Calculated properties

Crystal, Symmetry, Functional, Magnetisation [T], Spin polarisation at Fermi level [%]
ordered Ba0.1875Ca0.8125, Amm2, DFT-r2SCAN, 0.009, -2